formula; symmetry; theory; result
Fe2PdAl3; P4/mmm; r2SCAN; "mean Bader basin volume V_Bader of Fe 18.1 Å^3; mean Bader basin volume V_Bader of Pd 21.0 Å^3; mean Bader basin volume V_Bader of Al 6.7 Å^3"
Be(IO3)2; C2/c; r2SCAN+rVV10; "mean Bader basin volume V_Bader of Be 1.4 Å^3; mean Bader basin volume V_Bader of I 17.0 Å^3; mean Bader basin volume V_Bader of O 16.0 Å^3"
NbSi; P212121; r2SCAN; "mean Bader basin volume V_Bader of Nb 14.9 Å^3; mean Bader basin volume V_Bader of Si 16.6 Å^3"
Te2SO7; Pmn2_1; r2SCAN+rVV10; "mean Bader basin volume V_Bader of Te 15.7 Å^3; mean Bader basin volume V_Bader of S 3.5 Å^3; mean Bader basin volume V_Bader of O 15.2 Å^3"